DFT results

We ran DFT (PBE) on the point defect N_O (site 5 of 6) in MgZn5O6 (Cm) (16.7% N) and found that its lattice constant a is 17.13 Å, its lattice constant b is 3.243 Å, its lattice constant c is 5.323 Å, its mean distance from the doped site to its 4 nearest neighbours is 1.975 Å and its change in volume per atom is -0.390 %.

We ran PBE+D3(BJ) on the point defect V_S^0 (site 3 of 5) in W3MoS5Se3 (Cm) (24-atom cell) and found that its mean outward shift of the defect site's first shell of neighbours is -0.046 Å and its largest shift of a host atom is 0.072 Å.

We ran DFT (r2SCAN) on the (111) surface of Au3Cu (Pm-3m) (11.5 Å film) and found that its surface energy is 0.99 J/m2.

We ran optB88-vdW on the (110) facet of ordered Hf0.5Zr0.5N (P4/mmm) (4.5 Å film) and found that its density of states within about 0.2 eV of the Fermi level is 0.503 states/eV per atom.

When Mn2Al5 (P4/mbm) is calculated with DFT (PBEsol), the density of states within about 0.4 eV of the Fermi level is 0.513 states/eV per atom, the spin polarisation near the Fermi level is -23.99 % and the largest spin moment on one atom is 1.998 μB.

When the point defect H_i^0 in B3 ZnO (32-atom cell, O-rich) is calculated with DFT-LDA (remark: doubtful: it includes the strain energy of another functional's geometry), the defect formation energy is 0.42 eV.

We ran PBE+D2 on the (110) facet of Heusler LiAg2Sn (Fm-3m) (4.6 Å film) and found that its theoretical band gap is 0.00 eV.

In experiments on SnS2 (P-3m1), the ionisation energy is 6.54 eV. When a sheet of 4H-SnS2 (P63mc) (2 layers) is calculated with PBE+D3(BJ), the ionization energy is 6.70 eV.